DFT results

| crystal | space group | method | DOS within ~0.4 eV of EF [states/eV per atom] |
|---|---|---|---|
| ZrMo₄VN₆ | R3 | r²SCAN+SOC | 0.578 |